Simulation summary

Calculations on C hopping along Si⁰-Ge(for Si³⁺)-NH(for O) at a Si(110)/SiO2 interface, model D (entry 28: Si-Si 2.34 Å, Si-O-Si 139°) with PET-MAD (a learned potential) yield a formation energy relative to the atom in crystalline Si of 1.35 eV and an energy change in the hop of 1.74 eV.